Simulation summary

DFT-HSE06 gives Ti8CN (Fm-3m, no. 225) a volume per atom of 15 A^3/atom.

PET-OMAD-S (machine-learned potential) predicts that SrCuSn (P63/mmc, no. 194) has a volume per atom of 26 A^3/atom.